DFT results

DFT-r2SCAN gives triclinic potassium calcium tantalum oxide KCa2Ta3O10 (No. 2) an elongation of the Wulff polyhedron of 1.04, an ECS flatness of 2.99, a proportion of the equilibrium particle surface occupied by the dominant facet type of 61 %, an area-weighted mean surface energy from the Wulff construction of 0.63 J/m², an E_f of a 5 nm nanoparticle of -3.090 eV atom⁻¹ and a degree of sphericity of the equilibrium crystal habit of 0.72.